Calculated properties

rev-vdW-DF2 predicts that the band of the twist of CH2 bonded to two C (mixed with the twist of CH2 bonded to C and Si; one mode per cell) at the reacting site before the step O-H* + O-Si(nPr)Cl2* → (O)2Si(nPr)Cl* + HCl (earlier: Si(nPr)Cl3 binds at O-H and loses Cl as HCl) on amorphous SiO2 surface carrying 4.1 × 10¹⁴ OH/cm² (slab model with a cell area of 1.5 nm²) (remark: not checked against measurements; one small patch, and a learned potential made the glass) has an IR band intensity per simulation cell (electric field along the surface normal) of 0.4 km/mol.